DFT results

formula; symmetry; system; method; remark; result
orthorhombic Sr2Ge; Pnma; -; HSE06; -; computed min. direct gap 0.81 eV
Gd2Mo3O12; C2/c; -; HSE06; -; computed min. direct gap 4.70 eV
Ag3SbTe3; R3c; -; HSE06; -; computed min. direct gap 1.42 eV
TiSn2O4; P4_2/mbc; temperature: 300; HSE06; -; "phonon thermal conductivity in the direction of highest conductivity at 300 K from HSE06 Boltzmann transport calculations 4.55 W/m·K; isotopically pure mean κL at 300 K (HSE06, BTE) 2.49 W/m·K; relative contribution of four-phonon processes to the scattering of heat-carrying modes at 300 K, from the Boltzmann transport equation with HSE06 15.8 %; phonon mean free path at 50% cumulative lattice thermal conductivity at 300 K (BTE, HSE06) 11.0 nm; a-axis lattice thermal conductivity at 300 K (BTE, HSE06) 1.42 W/m·K; phononic thermal conductivity κph parallel to the crystallographic b axis at 300 K from the BTE at the HSE06 level 1.42 W/m·K"
PbGeSe2; Pm; -; r²SCAN+rVV10; -; bulk modulus 39 GPa
Ca2HgCdS4; I-42m; -; r²SCAN+rVV10 with independent particles and HSE06's gap, at 589 nm; -; "birefringence at 589 nm (if below the direct band gap) 0.064; refractive index n at 589 nm (below the direct band gap) 2.33"
Ca5MnO6; C2/m; -; r2SCAN; -; "ρ 3.67 g/cm³; formation energy ΔEcp relative to the most competing phases 25 meV atom⁻¹; cohesion energy 5.53 eV per atom"
NiInW2O8; P1; -; r²SCAN+U; -; bulk modulus 174 GPa
In7AlAs8; F-43m; -; r²SCAN+rVV10; -; formation energy from the elements -0.38 eV per atom
Sc2WO6; P4_2/mnm; -; r2SCAN; -; max. principal κL (300 K, BTE, r2SCAN) 10.43 W/m·K
Na2PtO2; Immm; -; r2SCAN; -; "modulus of elasticity in shear 31 GPa; elastic modulus (E) 83 GPa"
MgPd5Te; P4/mmm; -; r²SCAN, from the optical spectrum; -; Drude plasma frequency 3.38 eV
Mo2Te3Se; P3m1; -; rev-vdW-DF2; -; net magnetization 0.00 μ_B/atom
NbO(AsO4); P4/n; -; the Bethe-Salpeter equation (on r²SCAN's bands); -; "BSE binding energy of the lowest singlet exciton 1.127 eV; singlet–triplet exchange splitting of the lowest exciton 84.5 meV; E(first non-dark singlet) − E(S1) 0.000 meV"
Mg2ZnO3; Cmc2_1; -; r2SCAN; -; "modulus of elasticity in shear 47 GPa; elastic modulus (E) 127 GPa"
Ti4Zn2O; Fd-3m; -; r2SCAN; -; net magnetization 0.00 μ_B/atom
LuNb2B4; Immm; -; r2SCAN; -; "ω_log (r2SCAN) 36.8 meV; r2SCAN product λ⟨ω²⟩ of EPC constant and mean square phonon frequency 612 meV²"
MgNi4O8; R-3m; (01-15)-oriented surface; r²SCAN+U; may be polar; surface energy γ 1.14 J m-2
GaAlN2; P3m1; -; G0W0 with spin-orbit coupling; -; computed energy band gap 4.69 eV
HfZnAl; Imma; -; PBEsol; -; net magnetization 0.00 μ_B/atom
SrZn2O3; Immm; -; r2SCAN; -; "ρ 5.98 g/cm³; formation energy ΔEcp relative to the most competing phases 32 meV atom⁻¹; cohesion energy 4.25 eV per atom"
magnesite (magnesium carbonate); R-3c; -; HSE06; -; computed energy band gap 7.18 eV
Cu2In2Te3S; C2; -; strained cells' levels (r²SCAN, without spin-orbit coupling); -; deformation potential constant E1 for electrons 5.3 eV
lithium metaarsenate; C2/c; start: r²SCAN, carriers: holes; G0W0@r²SCAN; -; "hole mass mh at the G_0W_0 level (min. over directions) 2.61 m0; mh* (G0W0, heaviest direction) 10.03 m0; assured m*_DOS,h (G₀W₀) 5.16 m0; G0W0 Fermi surface complexity factor for holes 1.5; assured Fermi surface complexity factor for holes from G0W0 1.5"
Sm4RhIn; F-43m; -; r2SCAN; -; cell volume per atom 27.9 Å³ per atom
Sr2Pt3ZnSi4; P-4m2; -; the Boltzmann equation for a metal (on r²SCAN's electron-phonon coupling, with PBEsol's spin-orbit correction); -; "electron mean free path λ at 300 K (r2SCAN, with any SOC correction) 5.4 nm; ρph(300 K) from r2SCAN with any SOC correction 28.54 μΩ-cm; r2SCAN resistivity of a square wire of width 8 nm at 300 K, including any spin-orbit correction 34.1 μΩ-cm; Drude relaxation time at 300 K (r2SCAN, with any spin-orbit correction) 7.6 fs; maximum-to-minimum directional resistivity ratio from r2SCAN with any spin-orbit coupling correction 2.72; r2SCAN electron-phonon resistivity at 300 K in the lowest-resistivity direction, including any SOC correction 22.53 μΩ-cm"
InAl3P4; P-43m; -; r2SCAN; -; cell volume per atom 21.7 Å³ per atom
NaAsS2; P2_1/c; -; TASK; -; computed difference between the minimum direct gap and the fundamental gap with the TASK functional 0.07 eV
BaBeSiO4; Cm; -; r2SCAN; -; "degree of cancellation of the positive thermal expansivity contribution by negative-γ phonon modes at T = 300 K (r2SCAN meta-GGA) 0.00 %; r2SCAN full-QHA average linear CTE at 300 K 11.2 ppm/K; mean linear CTE (300–1000 K) mismatch with 5 × 10⁻⁶/K (r2SCAN) 7.23 ppm/K"
SnP2S6; R3; -; vdW-DF-cx; -; net magnetization 0.00 μ_B/atom
Li3Mn2(P2O7)2; P1; -; r2SCAN; -; formation energy from the elements -2.40 eV per atom
SrRh2As2; I4/mmm; (001) surface; r2SCAN; -; surface energy γ 0.67 J m-2